DFT results

NbTiN2 in P4/mmm | DFT (r2SCAN) | electrons per atom (filled shells, Ti 3d): 2.5 | band centre from the Fermi level (filled shells, Ti 3d): -3.75 eV | electrons per atom (filled shells, Nb 4d): 3.4 | band centre from the Fermi level (filled shells, Nb 4d): -4.71 eV | electrons per atom (filled shells, N 2p): 4.2 | band centre from the Fermi level (filled shells, N 2p): -6.00 eV